DFT results

* AuCuF4 (P-1): r2SCAN average Cu vibrational frequency ωav 204 1/cm, average Au vibrational frequency ωav 106 1/cm, average F vibrational frequency ωav 276 1/cm
* C8H4O4Sn (C2): r2SCAN and r2SCAN+rVV10 (remark: signs depend on the cell's orientation) 61 component of the linear electro-optic tensor r 3.07 pm/V, 41 component of the linear electro-optic tensor r -1.89 pm/V, 12 component of the linear electro-optic tensor r 1.08 pm/V, 52 component of the linear electro-optic tensor r -1.07 pm/V, 32 component of the linear electro-optic tensor r -0.63 pm/V, 43 component of the linear electro-optic tensor r -0.56 pm/V
* Bi2Mn3Sr2O2 (I4/mmm): r2SCAN Mn–O nearest-neighbor distance 2.13 Å, Sr–O nearest-neighbor distance 2.66 Å, Mn–Bi nearest-neighbor distance 2.80 Å
* cubic perovskite rubidium lead fluoride, electrons in the conduction band: r2SCAN+SOC Seebeck coefficient (1e+18 cm⁻³ doping, 600 K) -476 uV/K, Seebeck coefficient (1e+19 cm⁻³ doping, 600 K) -281 uV/K, Seebeck coefficient (1e+20 cm⁻³ doping, 600 K) -116 uV/K